When a hydroxyl's H at an O vacancy holding two H (charge +2) in amorphous InGaZnO4 (cooled at 3 K/ps) is calculated with HSE06 on r2SCAN geometries (remark: such values missed their lab check, which had only other elements; a learned potential made the glass; some sites include a lasting rearrangement of the glass), the ²H C_Q magnitude (mean of 7 sites) is 0.252 MHz, the lowest absolute value of C_Q(²H) across 7 sites is 0.197 MHz, the highest absolute value of C_Q(²H) across 7 sites is 0.296 MHz and the spread (1 s.d.) in the absolute value of the nuclear quadrupole coupling constant C_Q of ²H among 7 sites is 0.033 MHz.